Q: What does r2SCAN give for the a-SiO$_{2}$/a-HfO$_{2}$ heterostructure with a ternary oxide interlayer of 75 cation% Dy and 25 cation% Al (remark: a learned potential made the glass)?
A: The ΔV$_{T}$ is -0.287 V, the thickness added by the inserted layer is 2.37 Å and the (E − E$_{crystalline}$ oxide) per cation is 0.004 eV.

Task: estimate the r2SCAN result for As2 Mg1 Mn2 O2 Sr2 (I4/mmm, no. 139).
Answer: density 5.12 g/cm^3, E$_{compound}$ − E$_{competing}$ phases -6 meV/atom and E$_{coh}$ 4.42 eV atom⁻¹